Computed values

With r2SCAN+rVV10, we obtain for the band of the antisymmetric C-H stretch of CH3 bonded to C (12 modes per cell) at the reacting site after the step Si-H* + Mo(NtBu)2(NMe2)2 → Si-Mo(NtBu)2(NMe2)* + HNMe2 on H-terminated Si(100)-(2×1) (one H per dimer atom) (1.2 nm² cell) (remark: not checked against measurements; the product may have lower forms) an infrared intensity I⊥ (per cell, field perpendicular to the surface plane) of 37 km/mol.

With GGA-PBEsol, we obtain for the band of the C-C stretch of CH3 bonded to C (mixed with the N-C stretch of CH3 bonded to N; the higher in wavenumber of 2 such; 2 modes per cell) at the reacting site before the step O-H* + (O)2Hf(NEtMe)2* → (O)3Hf(NEtMe)* + HNEtMe (earlier: Hf(NEtMe)4 binds at O-H and loses NEtMe as HNEtMe, then the grafted group loses NEtMe as HNEtMe to another O-H) on a-SiO2 (4.1 OH/nm²) (1.5 nm² cell) (remark: not checked against measurements; one small patch, and a learned potential made the glass) an infrared intensity I⊥ (per cell, field perpendicular to the surface plane) of 14 km/mol.

Calculations on the band of the N-C stretch of CH2 bonded to C and N (mixed with the C-C stretch of CH3 bonded to C; rock of CH3 bonded to C; the lower in wavenumber of 2 such; one mode per cell) at the reacting site before the step N-Hf(NH2)(NEtMe)2* + NH3 → N-Hf(NH2)2(NEtMe)* + HNEtMe (earlier: Hf(NEtMe)4 binds at N-H and loses NEtMe as HNEtMe, then NH3 replaces the grafted group's NEtMe with NH2, releasing HNEtMe) on β-phase Si3N4 (0001) surface with areal densities of 6.0 NH2/nm² and 6.0 NH/nm² (1.5 nm² cell) with r2SCAN+rVV10 (remark: not checked against measurements) yield an infrared intensity I⊥ (per cell, field perpendicular to the surface plane) of 0.7 km/mol.

Calculations on the band of the skeletal bend at Al bonded to C and three O (mixed with the Ga-O stretch of O bonded to Al, Ga and Zn; the higher in wavenumber of 2 such; one mode per cell) at the reacting site before the step O-AlMe(OiPr)* + H2O → O-Al(OH)(OiPr)* + CH4 (earlier: AlMe2(OiPr) monomer binds at O-H and loses Me as CH4) on a-InGaZnO4 (6.9 OH/nm²) (1.2 nm² cell) with GGA-PBEsol (remark: not checked against measurements; one small patch, and a learned potential made the glass; less sure, as it couples to atoms that were held; rough, from few k-points) yield an IR band intensity per simulation cell (sum over both field directions parallel to the surface) of 43 km/mol.